Relaxed structures from a DFT study of S on C's site next to vanadium (V, which isn't a vacancy) on Si's site in SiC (P63mc)

They can include metastable forms and reference structures, such as a clean host or a free molecule. Learned potentials proposed many of the starting structures, and made any amorphous part.

A periodic cell (C199SSi199V, charge +2, net moment 1 μB), relaxed in r2SCAN:
400
Lattice="15.3893 0 0 -7.6947 13.3275 0 0 0 20.1545" pbc="T T T"
Si 0 0 -0.001
Si 3.076 -0.001 -0.001
Si 6.155 0.001 0.002
Si 9.234 0.001 0.002
Si 12.313 -0.001 -0.001
Si -1.538 2.665 0
Si 1.538 2.665 0
Si 4.617 2.665 0.002
Si 7.694 2.666 0.001
Si 10.772 2.665 0.002
Si -3.077 5.332 0.001
Si 0 5.331 0.001
Si 3.077 5.332 0.001
Si 6.157 5.331 0.002
Si 9.232 5.331 0.002
Si -4.617 7.998 0
Si -1.539 7.997 0.001
Si 1.538 7.997 0.001
Si 4.616 7.998 0
Si 7.694 7.999 -0.001
Si -6.156 10.662 -0.001
Si -3.079 10.662 0
Si 0 10.661 0.002
Si 3.078 10.662 0
Si 6.156 10.662 -0.001
C 0 0 1.887
C 3.077 0 1.887
C 6.156 0.003 1.894
C 9.233 0.003 1.894
C 12.312 0 1.887
C -1.539 2.666 1.887
C 1.538 2.666 1.887
C 4.619 2.665 1.893
C 7.694 2.666 1.893
C 10.77 2.665 1.893
C -3.078 5.332 1.889
C 0 5.332 1.889
C 3.077 5.332 1.889
C 6.157 5.33 1.893
C 9.231 5.33 1.893
C -4.616 7.997 1.887
C -1.539 7.997 1.889
C 1.538 7.997 1.889
C 4.616 7.997 1.887
C 7.694 7.999 1.885
C -6.156 10.663 1.887
C -3.078 10.662 1.888
C 0 10.662 1.889
C 3.077 10.662 1.888
C 6.156 10.663 1.887
Si 0 1.777 2.516
Si 3.075 1.776 2.514
Si 6.159 1.78 2.523
Si 9.23 1.78 2.523
Si 12.314 1.776 2.514
Si -1.538 4.443 2.517
Si 1.538 4.443 2.517
Si 4.614 4.445 2.516
Si 7.694 4.44 2.522
Si 10.775 4.445 2.516
Si -3.078 7.109 2.517
Si 0 7.108 2.518
Si 3.077 7.109 2.517
Si 6.156 7.112 2.512
Si 9.233 7.112 2.512
Si -4.618 9.775 2.515
Si -1.54 9.773 2.517
Si 1.539 9.773 2.517
Si 4.617 9.775 2.515
Si 7.694 9.775 2.515
Si -6.157 12.439 2.516
Si -3.081 12.438 2.514
Si 0 12.437 2.516
Si 3.08 12.438 2.514
Si 6.157 12.439 2.516
C 0 1.776 4.411
C 3.074 1.775 4.408
C 6.16 1.781 4.436
C 9.228 1.781 4.436
C 12.315 1.775 4.408
C -1.539 4.443 4.414
C 1.538 4.443 4.414
C 4.615 4.444 4.412
C 7.694 4.439 4.435
C 10.774 4.444 4.412
C -3.078 7.109 4.414
C 0 7.109 4.414
C 3.078 7.109 4.414
C 6.156 7.115 4.406
C 9.233 7.115 4.406
C -4.618 9.775 4.411
C -1.54 9.774 4.414
C 1.539 9.774 4.414
C 4.618 9.775 4.411
C 7.694 9.776 4.412
C -6.157 12.439 4.412
C -3.082 12.438 4.41
C 0 12.438 4.414
C 3.081 12.438 4.41
C 6.156 12.439 4.412
Si 0 0 5.033
Si 3.073 -0.001 5.031
Si 12.315 -0.001 5.031
Si -1.536 2.666 5.031
Si 1.535 2.666 5.031
Si 4.604 2.667 5.023
Si 10.785 2.667 5.023
Si -3.075 5.334 5.033
Si 0 5.332 5.035
Si 3.074 5.334 5.033
Si 6.149 5.344 5.021
Si 9.24 5.344 5.021
Si -4.616 8 5.03
Si -1.539 7.996 5.034
Si 1.538 7.996 5.034
Si 4.616 8 5.03
Si 7.694 8.002 5.03
Si -6.157 10.663 5.033
Si -3.08 10.66 5.031
Si 0 10.658 5.033
Si 3.08 10.66 5.031
Si 6.156 10.663 5.033
Si -1.545 13.319 5.022
Si 1.545 13.319 5.022
Si 7.694 2.668 5.059
C 0 -0.001 6.924
C 3.075 -0.001 6.924
C 12.314 -0.001 6.924
C -1.534 2.664 6.922
C 1.533 2.664 6.922
C 4.593 2.661 6.91
C 10.795 2.661 6.91
C -3.076 5.333 6.927
C 0 5.332 6.926
C 3.076 5.333 6.927
C 6.149 5.358 6.905
C 9.24 5.358 6.905
C -4.616 8.004 6.922
C -1.539 7.997 6.926
C 1.539 7.997 6.926
C 4.616 8.004 6.922
C 7.694 8.002 6.923
C -6.157 10.664 6.924
C -3.083 10.659 6.922
C 0 10.66 6.928
C 3.082 10.659 6.922
C 6.157 10.664 6.924
C -1.556 13.312 6.915
C 1.555 13.312 6.915
C 7.694 2.674 7.061
Si 7.694 0.797 7.507
Si 4.605 0.887 7.548
Si 10.784 0.887 7.548
Si 6.067 3.611 7.527
Si 9.322 3.611 7.528
Si 7.694 6.232 7.545
Si 1.534 0.888 7.553
Si 13.854 0.888 7.553
Si 0 3.555 7.552
Si 3.058 3.557 7.552
Si 12.331 3.557 7.552
Si -1.536 6.222 7.555
Si 1.536 6.222 7.555
Si 4.606 6.237 7.551
Si 10.783 6.237 7.551
Si -3.078 8.885 7.552
Si 0 8.88 7.555
Si 3.077 8.885 7.552
Si 6.155 8.89 7.553
Si 9.234 8.89 7.553
Si -4.62 11.549 7.553
Si -1.547 11.53 7.553
Si 1.547 11.53 7.553
Si 4.62 11.549 7.553
Si 7.694 11.551 7.554
C 7.694 0.716 9.423
C 4.611 0.888 9.449
C 10.778 0.888 9.449
V 7.694 2.609 9.391
C 0 3.556 9.449
C 6.02 3.636 9.397
C 9.368 3.636 9.396
C 7.694 6.225 9.447
C -3.077 8.882 9.449
C 3.076 8.882 9.449
C 1.535 0.888 9.452
C 13.854 0.888 9.452
C 3.051 3.555 9.451
C 12.338 3.555 9.451
C -1.537 6.221 9.452
C 1.536 6.221 9.452
C 4.603 6.241 9.45
C 10.785 6.241 9.45
C 0 8.881 9.453
C 6.155 8.888 9.452
C 9.234 8.888 9.452
C -4.62 11.549 9.452
C -1.553 11.523 9.451
C 1.553 11.523 9.451
C 4.619 11.549 9.452
C 7.694 11.551 9.452
Si -1.525 2.664 10.074
Si 1.524 2.664 10.074
Si 4.578 2.666 10.067
Si 10.811 2.666 10.067
Si -3.071 5.335 10.073
Si 0 5.332 10.075
Si 3.071 5.335 10.073
Si 6.14 5.368 10.065
Si 9.249 5.367 10.065
Si -4.613 8.009 10.074
Si -1.539 7.995 10.075
Si 1.538 7.995 10.075
Si 4.612 8.009 10.074
Si 7.694 8.008 10.072
Si -3.091 10.647 10.075
Si 3.09 10.647 10.075
Si 0 10.651 10.075
Si 6.159 10.663 10.075
Si 9.23 10.663 10.075
Si -4.63 13.322 10.073
Si -1.582 13.283 10.072
Si 1.581 13.283 10.072
Si 4.63 13.322 10.073
Si 7.694 13.324 10.076
S 7.694 2.656 11.764
C 0 0 11.966
C -1.527 2.667 11.965
C 1.526 2.667 11.965
C 4.58 2.668 11.963
C 10.808 2.668 11.963
C -3.077 5.332 11.965
C 0 5.332 11.965
C 3.076 5.332 11.965
C 6.136 5.36 11.963
C 9.253 5.36 11.963
C -4.61 8.005 11.965
C -1.538 7.995 11.965
C 1.538 7.995 11.965
C 4.609 8.005 11.965
C 7.694 8.002 11.966
C -3.083 10.649 11.965
C 3.083 10.649 11.965
C -6.156 10.662 11.966
C 0 10.659 11.966
C 6.156 10.662 11.966
C -4.622 13.324 11.966
C -1.556 13.293 11.964
C 1.555 13.293 11.964
C 4.622 13.324 11.966
Si 0 1.774 12.602
Si 3.036 1.771 12.602
Si 12.353 1.771 12.602
Si -1.534 4.444 12.599
Si 1.533 4.444 12.599
Si 4.601 4.451 12.61
Si 10.787 4.451 12.61
Si -3.074 7.111 12.6
Si 0 7.107 12.598
Si 3.074 7.111 12.6
Si 6.14 7.146 12.602
Si 9.249 7.146 12.602
Si -4.62 9.774 12.602
Si -1.541 9.766 12.6
Si 1.54 9.766 12.6
Si 4.62 9.774 12.602
Si 7.694 9.78 12.6
Si -6.163 12.435 12.6
Si -3.106 12.404 12.604
Si 0 12.419 12.611
Si 3.106 12.404 12.604
Si 6.163 12.435 12.6
Si 5.954 1.661 12.659
Si 9.434 1.661 12.658
Si 7.694 4.673 12.655
C 0 1.776 14.495
C 3.072 1.776 14.494
C 6.143 1.769 14.497
C 9.245 1.769 14.497
C 12.316 1.776 14.494
C -1.538 4.442 14.493
C 1.538 4.442 14.493
C 4.615 4.443 14.498
C 10.774 4.443 14.498
C 7.694 4.454 14.494
C -3.078 7.108 14.493
C 0 7.108 14.492
C 3.077 7.108 14.493
C 6.154 7.112 14.494
C 9.235 7.112 14.494
C -4.618 9.773 14.495
C -1.54 9.772 14.494
C 1.539 9.772 14.494
C 4.618 9.773 14.495
C 7.694 9.774 14.493
C -6.157 12.438 14.493
C -3.082 12.434 14.495
C 0 12.437 14.498
C 3.081 12.434 14.495
C 6.157 12.438 14.493
Si 0 -0.001 15.121
Si -1.533 2.668 15.123
Si 1.533 2.668 15.123
Si 4.597 2.672 15.134
Si 7.694 2.664 15.106
Si 10.792 2.672 15.134
Si -3.07 5.335 15.123
Si 0 5.333 15.12
Si 3.07 5.335 15.123
Si 6.14 5.343 15.132
Si 9.249 5.343 15.132
Si -4.612 8 15.123
Si -1.538 7.995 15.12
Si 1.537 7.995 15.12
Si 4.612 8 15.123
Si 7.694 8.003 15.123
Si -6.157 10.662 15.121
Si -3.079 10.655 15.124
Si 0 10.652 15.123
Si 3.079 10.655 15.124
Si 6.156 10.662 15.121
Si -4.623 13.324 15.123
Si -1.543 13.306 15.134
Si 1.543 13.306 15.134
Si 4.623 13.324 15.123
C 0 0 17.006
C 3.077 0 17.007
C 12.312 0 17.007
C -1.539 2.666 17.008
C 1.538 2.666 17.008
C 4.615 2.665 17.01
C 7.694 2.665 16.989
C 10.773 2.665 17.01
C -3.078 5.331 17.007
C 0 5.331 17.006
C 3.077 5.331 17.007
C 6.156 5.332 17.009
C 9.233 5.332 17.009
C -4.617 7.996 17.008
C -1.539 7.996 17.006
C 1.538 7.996 17.006
C 4.616 7.996 17.008
C 7.694 7.997 17.007
C -6.156 10.662 17.006
C -3.078 10.661 17.008
C 0 10.661 17.008
C 3.077 10.661 17.008
C 6.156 10.662 17.006
C -1.54 13.326 17.01
C 1.54 13.326 17.01
Si 1.537 0.888 17.639
Si 4.613 0.886 17.642
Si 7.694 0.887 17.638
Si 10.776 0.886 17.642
Si 13.852 0.888 17.639
Si 0 3.555 17.64
Si 3.074 3.556 17.642
Si 6.154 3.554 17.638
Si 9.234 3.554 17.638
Si 12.315 3.556 17.642
Si -1.538 6.22 17.639
Si 1.537 6.22 17.639
Si 4.613 6.222 17.642
Si 7.694 6.223 17.641
Si 10.776 6.222 17.642
Si -3.077 8.884 17.64
Si 0 8.883 17.639
Si 3.076 8.884 17.64
Si 6.155 8.886 17.639
Si 9.234 8.886 17.639
Si -4.618 11.549 17.639
Si -1.54 11.546 17.643
Si 1.539 11.546 17.643
Si 4.618 11.549 17.639
Si 7.694 11.55 17.638
C 1.539 0.889 19.531
C 4.616 0.889 19.533
C 7.694 0.891 19.531
C 10.772 0.889 19.533
C 13.85 0.889 19.531
C 0 3.555 19.532
C 3.079 3.554 19.534
C 6.157 3.553 19.53
C 9.231 3.553 19.53
C 12.31 3.554 19.534
C -1.539 6.22 19.532
C 1.539 6.22 19.532
C 4.617 6.219 19.534
C 7.694 6.22 19.532
C 10.771 6.219 19.534
C -3.078 8.885 19.532
C 0 8.885 19.532
C 3.077 8.885 19.532
C 6.155 8.885 19.531
C 9.234 8.885 19.531
C -4.617 11.55 19.531
C -1.539 11.552 19.534
C 1.538 11.552 19.534
C 4.616 11.55 19.531
C 7.694 11.551 19.531

A periodic cell (C199SSi199V, charge +1, net moment 2 μB), relaxed in r2SCAN:
400
Lattice="15.3893 0 0 -7.6947 13.3275 0 0 0 20.1545" pbc="T T T"
Si 0 0 0
Si 3.076 -0.001 0
Si 6.155 0.001 0.003
Si 9.234 0.001 0.003
Si 12.313 -0.001 0
Si -1.538 2.666 0.001
Si 1.538 2.666 0.001
Si 4.617 2.665 0.003
Si 7.694 2.666 0.003
Si 10.772 2.665 0.003
Si -3.077 5.332 0.002
Si 0 5.332 0.002
Si 3.077 5.332 0.002
Si 6.156 5.331 0.003
Si 9.232 5.331 0.003
Si -4.616 7.998 0.001
Si -1.539 7.997 0.002
Si 1.538 7.997 0.002
Si 4.616 7.998 0.001
Si 7.694 7.999 0
Si -6.156 10.662 0
Si -3.079 10.661 0.001
Si 0 10.661 0.002
Si 3.078 10.661 0.001
Si 6.156 10.662 0
C 0 0 1.887
C 3.076 -0.001 1.885
C 6.156 0.002 1.892
C 9.233 0.002 1.892
C 12.312 -0.001 1.885
C -1.539 2.666 1.887
C 1.538 2.666 1.887
C 4.618 2.665 1.892
C 7.694 2.666 1.891
C 10.77 2.665 1.892
C -3.077 5.332 1.888
C 0 5.331 1.889
C 3.077 5.332 1.888
C 6.157 5.33 1.892
C 9.232 5.33 1.892
C -4.616 7.997 1.887
C -1.539 7.997 1.889
C 1.538 7.997 1.889
C 4.616 7.997 1.887
C 7.694 7.998 1.885
C -6.156 10.662 1.887
C -3.078 10.661 1.887
C 0 10.661 1.888
C 3.078 10.661 1.887
C 6.156 10.662 1.887
Si 0 1.776 2.517
Si 3.075 1.775 2.514
Si 6.159 1.779 2.526
Si 9.23 1.779 2.526
Si 12.314 1.775 2.514
Si -1.539 4.443 2.519
Si 1.538 4.443 2.519
Si 4.615 4.444 2.518
Si 7.694 4.439 2.526
Si 10.774 4.444 2.518
Si -3.078 7.109 2.519
Si 0 7.108 2.52
Si 3.077 7.109 2.519
Si 6.156 7.111 2.514
Si 9.233 7.111 2.514
Si -4.618 9.774 2.517
Si -1.539 9.773 2.519
Si 1.539 9.773 2.519
Si 4.617 9.774 2.517
Si 7.694 9.775 2.517
Si -6.157 12.439 2.517
Si -3.081 12.438 2.514
Si 0 12.437 2.518
Si 3.08 12.438 2.514
Si 6.156 12.439 2.517
C 0 1.776 4.411
C 3.073 1.774 4.406
C 6.16 1.78 4.43
C 9.229 1.78 4.43
C 12.316 1.774 4.406
C -1.539 4.442 4.414
C 1.538 4.442 4.414
C 4.615 4.444 4.411
C 7.694 4.438 4.43
C 10.774 4.444 4.411
C -3.078 7.109 4.414
C 0 7.108 4.415
C 3.078 7.109 4.414
C 6.156 7.114 4.406
C 9.233 7.114 4.406
C -4.618 9.774 4.411
C -1.54 9.774 4.414
C 1.539 9.774 4.414
C 4.618 9.774 4.411
C 7.694 9.775 4.412
C -6.157 12.438 4.412
C -3.083 12.437 4.406
C 0 12.437 4.411
C 3.083 12.437 4.406
C 6.157 12.438 4.412
Si 0 0 5.034
Si -1.537 2.664 5.032
Si 1.537 2.664 5.032
Si 4.606 2.664 5.025
Si 10.783 2.664 5.025
Si -3.077 5.332 5.036
Si 0 5.331 5.036
Si 3.076 5.332 5.036
Si 6.152 5.341 5.025
Si 9.237 5.341 5.025
Si -4.617 7.999 5.032
Si -1.539 7.997 5.036
Si 1.539 7.997 5.036
Si 4.617 7.999 5.032
Si 7.694 8 5.032
Si -6.157 10.663 5.034
Si -3.08 10.661 5.032
Si 0 10.661 5.036
Si 3.08 10.661 5.032
Si 6.156 10.663 5.034
Si -4.62 13.326 5.032
Si -1.546 13.32 5.025
Si 1.545 13.32 5.025
Si 4.619 13.326 5.032
Si 7.694 2.666 5.076
C 0 -0.001 6.924
C -1.534 2.663 6.922
C 1.533 2.663 6.922
C 4.594 2.659 6.904
C 10.795 2.659 6.904
C -3.077 5.332 6.927
C 0 5.331 6.926
C 3.076 5.332 6.927
C 6.15 5.354 6.904
C 9.239 5.354 6.904
C -4.616 8.003 6.922
C -1.539 7.997 6.926
C 1.539 7.997 6.926
C 4.616 8.003 6.922
C 7.694 8 6.923
C -6.157 10.663 6.924
C -3.083 10.659 6.922
C 0 10.661 6.927
C 3.082 10.659 6.922
C 6.157 10.663 6.924
C -4.62 13.326 6.923
C -1.556 13.311 6.904
C 1.556 13.311 6.904
C 4.62 13.326 6.923
C 7.694 2.666 7.035
Si 7.694 0.802 7.537
Si 4.613 0.887 7.546
Si 10.776 0.887 7.546
Si 6.08 3.598 7.537
Si 9.309 3.598 7.537
Si 7.694 6.224 7.546
Si 1.536 0.888 7.553
Si 13.852 0.888 7.553
Si 0 3.554 7.553
Si 3.063 3.553 7.553
Si 12.325 3.553 7.553
Si -1.538 6.221 7.556
Si 1.537 6.221 7.556
Si 4.61 6.232 7.553
Si 10.779 6.232 7.553
Si -3.079 8.886 7.553
Si 0 8.883 7.556
Si 3.078 8.886 7.553
Si 6.155 8.888 7.553
Si 9.234 8.888 7.553
Si -4.619 11.549 7.553
Si -1.547 11.539 7.553
Si 1.546 11.539 7.553
Si 4.619 11.549 7.553
Si 7.694 11.551 7.554
C 7.694 0.685 9.385
C 4.615 0.888 9.449
C 10.773 0.888 9.449
C 0 3.556 9.45
C 5.979 3.656 9.385
C 9.41 3.656 9.385
C 7.694 6.221 9.449
C -3.077 8.884 9.45
C 3.076 8.884 9.45
C 1.536 0.887 9.452
C 13.853 0.887 9.452
V 7.694 2.666 9.507
C 3.042 3.553 9.452
C 12.346 3.553 9.452
C -1.536 6.222 9.453
C 1.536 6.222 9.453
C 4.6 6.251 9.452
C 10.789 6.251 9.452
C 0 8.882 9.453
C 6.155 8.889 9.452
C 9.234 8.889 9.452
C -4.62 11.549 9.452
C -1.558 11.521 9.452
C 1.557 11.521 9.452
C 4.619 11.549 9.452
C 7.694 11.551 9.452
Si -1.524 2.664 10.072
Si 1.523 2.664 10.072
Si 4.581 2.672 10.061
Si 10.808 2.672 10.061
Si -3.073 5.334 10.07
Si 0 5.332 10.073
Si 3.072 5.334 10.07
Si 6.132 5.359 10.061
Si 9.257 5.359 10.061
Si -4.611 8.011 10.072
Si -1.539 7.996 10.073
Si 1.538 7.996 10.073
Si 4.61 8.011 10.072
Si 7.694 8.002 10.07
Si -3.087 10.65 10.072
Si 3.087 10.65 10.072
Si 0 10.656 10.07
Si 6.158 10.664 10.074
Si 9.231 10.664 10.074
Si -4.622 13.325 10.07
Si -1.551 13.293 10.061
Si 1.551 13.293 10.061
Si 4.621 13.325 10.07
Si 7.694 13.325 10.074
S 7.694 2.666 11.804
C 0 0 11.966
C -1.526 2.667 11.965
C 1.526 2.667 11.965
C 4.579 2.668 11.966
C 10.809 2.668 11.966
C -3.077 5.332 11.965
C 0 5.333 11.965
C 3.076 5.332 11.965
C 6.135 5.362 11.966
C 9.254 5.362 11.966
C -4.609 8.007 11.965
C -1.538 7.996 11.965
C 1.538 7.996 11.965
C 4.609 8.007 11.965
C 7.694 8.002 11.966
C -6.156 10.662 11.966
C -3.083 10.65 11.965
C 0 10.661 11.965
C 3.083 10.65 11.965
C 6.156 10.662 11.966
C -4.622 13.325 11.966
C -1.556 13.295 11.966
C 1.556 13.295 11.966
C 4.621 13.325 11.966
Si 0 1.775 12.601
Si 3.039 1.773 12.6
Si 12.35 1.773 12.6
Si -1.535 4.444 12.597
Si 1.534 4.444 12.597
Si 4.604 4.45 12.608
Si 10.785 4.45 12.608
Si -3.075 7.111 12.597
Si 0 7.108 12.596
Si 3.074 7.111 12.597
Si 6.14 7.144 12.6
Si 9.249 7.144 12.6
Si -4.619 9.775 12.601
Si -1.54 9.769 12.597
Si 1.539 9.769 12.597
Si 4.619 9.775 12.601
Si 7.694 9.78 12.597
Si -6.162 12.436 12.597
Si -3.101 12.408 12.6
Si 0 12.424 12.608
Si 3.101 12.408 12.6
Si 6.161 12.436 12.597
Si 5.956 1.662 12.661
Si 9.432 1.662 12.661
Si 7.694 4.672 12.661
C 0 1.776 14.495
C 3.072 1.776 14.495
C 6.141 1.769 14.504
C 9.248 1.769 14.504
C 12.317 1.776 14.495
C -1.539 4.443 14.493
C 1.538 4.443 14.493
C 4.616 4.443 14.5
C 10.773 4.443 14.5
C 7.694 4.46 14.504
C -3.078 7.109 14.493
C 0 7.108 14.492
C 3.077 7.109 14.493
C 6.153 7.114 14.495
C 9.235 7.114 14.495
C -4.618 9.774 14.495
C -1.54 9.773 14.493
C 1.539 9.773 14.493
C 4.617 9.774 14.495
C 7.694 9.775 14.493
C -6.157 12.439 14.493
C -3.082 12.435 14.495
C 0 12.438 14.5
C 3.081 12.435 14.495
C 6.157 12.439 14.493
Si 0 -0.001 15.119
Si -1.534 2.668 15.122
Si 1.533 2.668 15.122
Si 4.597 2.672 15.134
Si 7.694 2.666 15.108
Si 10.792 2.672 15.134
Si -3.071 5.335 15.121
Si 0 5.333 15.118
Si 3.071 5.335 15.121
Si 6.14 5.345 15.134
Si 9.249 5.345 15.134
Si -4.613 8.001 15.122
Si -1.538 7.996 15.118
Si 1.537 7.996 15.118
Si 4.612 8.001 15.122
Si 7.694 8.003 15.122
Si -6.157 10.663 15.119
Si -3.079 10.657 15.122
Si 0 10.654 15.121
Si 3.079 10.657 15.122
Si 6.156 10.663 15.119
Si -4.623 13.325 15.122
Si -1.543 13.308 15.134
Si 1.543 13.308 15.134
Si 4.622 13.325 15.122
C 0 0 17.006
C 3.077 0 17.007
C 12.312 0 17.007
C -1.539 2.666 17.008
C 1.538 2.666 17.008
C 4.614 2.666 17.012
C 7.694 2.666 16.991
C 10.774 2.666 17.012
C -3.077 5.332 17.008
C 0 5.332 17.005
C 3.077 5.332 17.008
C 6.154 5.333 17.012
C 9.234 5.333 17.012
C -4.616 7.997 17.008
C -1.539 7.997 17.005
C 1.538 7.997 17.005
C 4.616 7.997 17.008
C 7.694 7.998 17.007
C -6.156 10.662 17.006
C -3.078 10.661 17.008
C 0 10.661 17.008
C 3.077 10.661 17.008
C 6.156 10.662 17.006
C -1.54 13.326 17.012
C 1.54 13.326 17.012
Si 1.537 0.889 17.638
Si 4.613 0.887 17.642
Si 7.694 0.887 17.639
Si 10.776 0.887 17.642
Si 13.852 0.889 17.638
Si 0 3.556 17.639
Si 3.074 3.556 17.643
Si 6.154 3.555 17.639
Si 9.235 3.555 17.639
Si 12.315 3.556 17.643
Si -1.538 6.221 17.639
Si 1.537 6.221 17.639
Si 4.613 6.222 17.643
Si 7.694 6.224 17.642
Si 10.776 6.222 17.643
Si -3.077 8.884 17.639
Si 0 8.883 17.639
Si 3.076 8.884 17.639
Si 6.155 8.887 17.638
Si 9.234 8.887 17.638
Si -4.618 11.549 17.638
Si -1.539 11.546 17.643
Si 1.539 11.546 17.643
Si 4.617 11.549 17.638
Si 7.694 11.551 17.638
C 1.538 0.889 19.531
C 4.616 0.889 19.533
C 7.694 0.891 19.531
C 10.773 0.889 19.533
C 13.85 0.889 19.531
C 0 3.555 19.531
C 3.078 3.554 19.534
C 6.157 3.553 19.531
C 9.232 3.553 19.531
C 12.311 3.554 19.534
C -1.539 6.22 19.532
C 1.538 6.22 19.532
C 4.617 6.219 19.534
C 7.694 6.22 19.533
C 10.772 6.219 19.534
C -3.077 8.885 19.531
C 0 8.885 19.532
C 3.077 8.885 19.531
C 6.155 8.885 19.531
C 9.234 8.885 19.531
C -4.617 11.55 19.531
C -1.539 11.551 19.534
C 1.538 11.551 19.534
C 4.616 11.55 19.531
C 7.694 11.551 19.53
